gadolinium actinium scandium oxide Gd6AcSc7O14 in R-3 by HSE06 => computed band gap 0.81 eV
NTe3Th in P4/nmm by r2SCAN+rVV10 => magnetic moment 0.00 μB per atom